With transition-state theory on optB88-vdW//r²SCAN+rVV10 (no better than guessing on published processes), we obtain for the initial uptake of bis(ethylcyclopentadienyl)ruthenium after the inhibitor aniline (100 Pa; a layer with a one-molecule gap in each cell wherever it stays) on adsorbate-free Ru(0001) paired with hydroxylated monoclinic-phase ZrO2(-111) bearing 4.5 bridging OH per square nanometre (precursor pressure of 10 Pa) (remark: r2SCAN+rVV10 missed its lab check on sticking probabilities; first steps on ideal surfaces, not a film's selectivity; the limits are for a further step that takes 1 s or no time; this approach missed its lab check on selectivity; uptake on Ru(0001) may be too high) a lower bound on log10(r_uptake on Ru(0001) / r_uptake on ZrO2) at 150 °C of 0.0 and an upper bound for the uptake rate on Ru(0001) relative to that on ZrO2, as log10, at 150 °C of 16.1.